Simulation summary

Within G0W0 with the Bethe-Salpeter equation (from r2SCAN), SiS2 (P21/c) is found to have an energy of the lowest direct exciton by G0W0 and the Bethe-Salpeter equation of 4.60 eV and a calculated binding energy of the exciton that the optical gap counts of 0.49 eV.

defect chalcopyrite ZnGa2Te4 (I-4) was studied in G0W0 with the Wannier-Mott model (from r2SCAN) (remark: with the binding by the Wannier-Mott model), where its energy of the lowest direct exciton by G0W0 and the Bethe-Salpeter equation equals 2.20 eV.